First-principles data

Formula  Space group  System  Functional  Remark  Result
PdSn2SrZn  -  (100)-oriented slab, ~9 Å thick, indexed on the ordered crystal's axes, outermost Pd replaced by Ni  LDA  -  N(E) within ~0.2 eV of E_F 0.541 states/eV per atom
γ-N3Nb4  -  Sc dopant on a Nb site (4-fold site), site fraction 1/20  r²SCAN+SOC  -  N(E) within ~0.4 eV of E_F 0.410 states/eV per atom
(010) monoclinic Al2As3In surface  Cc  12.3 Å slab  HSE03  -  E_vac − E_CBM 3.9 eV
Ti4IrCo  P4/mmm  Hf substituting for Ti (next to 4 Co, 1 Ir and 9 Ti), 1 in 16  r2SCAN  -  cell parameter a 3.044 Å; lattice constant c 9.756 Å; average distance from the dopant site to its 14 nearest neighbors 2.900 Å; relative change in volume per atom 1.449 %
monoclinic CaMg4NbO6  C2/m  -  r2SCAN  -  mass per unit volume 4.305 g/cc; average nearest-neighbour interatomic distance 2.066 Å; cell parameter a 5.324 Å; lattice parameter b 9.490 Å; lattice constant c 5.336 Å; ∠(a, c) of the conventional cell 111.0 °
tetragonal RuTi2Zn  P4/mmm  neutral H interstitial, supercell size: 32 atoms, reference: pure elements  PBEsol  -  energy of formation 0.1 eV
HfNb6MoN8  Pmm2  Ta substituting for Nb (site 3 of 6), 1 in 12  HISS  -  N(E) within ~0.4 eV of E_F 0.128 states/eV per atom
(101) tetragonal Ni4Pd surface  I4/mmm  10.1 Å slab  r2SCAN  -  net spin moment 0.7 Bohr magnetons per atom
(001) orthorhombic InN3Sc2 surface  Pmmn  9.6 Å slab  HSE06  doubtful: it includes the strain energy of another functional's geometry  E_surf 2.0 J m⁻²
BaCuSn  C2/m  -  rMS-RPBEl  doubtful: it includes the strain energy of another functional's geometry  E_form -0.4 eV atom⁻¹
Sr2Bi2O2Se3  C2/m  (010) surface, 4.1 Å film  rev-vdW-DF2  -  calculated smallest direct gap 2.241 eV
(100) monoclinic S5Sc5Si surface  C2/m  11.0 Å slab  r²SCAN+D3(BJ)  -  N(E) within ~0.2 eV of E_F 0.319 states/eV per atom
(10-10) hexagonal Cr2W surface  P63/mmc  8.2 Å slab  r²SCAN+rVV10  -  electron work function 4.6 eV
hexagonal Ca3NSb  P63/mmc  Si dopant on a Sb site, site fraction 1/6  PBEsol  doubtful  total spin moment per cell 0.099 μB; highest spin moment of any atom 0.011 μB
LiO  P-6m2  neutral Li vacancy (site 2 of 2), 48-atom cell, O-rich  SevenNet-0 (machine-learned potential)  -  energy of formation -0.2 eV
(010) triclinic LiC2HO2 surface  P-1  4.7 Å slab  HSE06@PBE  -  calculated smallest direct gap 4.289 eV
tetragonal As2SbSn4  I-42m  -  r2SCAN  -  cell parameter a 5.841 Å; lattice constant c 12.54 Å; mass per unit volume 5.794 g/cc; average nearest-neighbour interatomic distance 2.746 Å; shortest interatomic distance d_min 2.712 Å
trigonal ruthenium(III) iodide  P-31m  neutral I vacancy, supercell of 24 atoms, under iodine-rich conditions  PBEsol  doubtful: it includes the strain energy of another functional's geometry  energy of formation 2.3 eV
(001) tetragonal AuBa2O4 surface  I4/mmm  19.3 Å slab  HSE12s  -  calculated band gap E_g 0.0 eV
CuInMgTi  -  (110)-oriented slab, approx. thickness 11 Å, Ga instead of the outermost In  HSEsol  doubtful  electron work function 3.9 eV
paolovite (Pd2Sn)  -  -  BLYP  -  N(E) within ~0.4 eV of E_F 0.358 states/eV per atom
Ac2At2Sn  -  As dopant on a Sn site in a sheet, site fraction 1/7  HISS  doubtful: the k-mesh, or the interpolation on it, may be too coarse  total spin moment per cell 1 μB; highest spin moment of any atom 0.046 μB
(11-20) hexagonal AuCuSi2Y2 surface  P-6m2  4.2 Å slab  HSE12  doubtful: this k-mesh is coarse for a metal  E_vac − E_CBM 3.4 eV
triclinic CsS2SeTi  P-1  -  HSE06  -  effective mass of electrons 1.18 m_e
Sc3PtZn3Si2  P-62m  (10-10) surface, 5.6 Å film  r2SCAN  -  N(E) within ~0.2 eV of E_F 0.384 states/eV per atom
trigonal Al2CN5Ti8  P-3m1  -  HSE06  -  N(E) within ~0.4 eV of E_F 0.223 states/eV per atom
(100) tetragonal CuGe2PtSr surface  I-4m2  8.6 Å slab  HSE06  -  electron work function 3.8 eV
triclinic CsHg2Se3TeTl  P1  -  vdW-DF2  doubtful: it includes the strain energy of another functional's geometry  mixing enthalpy with respect to I222 CsHg2TlTe4 and I222 CsHg2TlSe4 4.538 meV atom⁻¹
W7Mo  R-3m  neutral W vacancy (site 2 of 3), 32-atom cell  r2SCAN  doubtful  N(E) within ~0.4 eV of E_F 0.420 states/eV per atom
tetragonal GaGe4Rh3Y2  P-4m2  neutral Ga-on-Rh antisite defect (4-fold site), 30 atoms per supercell  HSE06  -  N(E) within ~0.4 eV of E_F 0.321 states/eV per atom
(100) orthorhombic CdMg2Se2Te surface  Cmc21  6.5 Å slab  PBEsol  -  ionization energy 5.8 eV
(11-20) hexagonal BaPPd surface  P-6m2  4.2 Å slab  optPBE-vdW  doubtful  N(E) within ~0.2 eV of E_F 1.071 states/eV per atom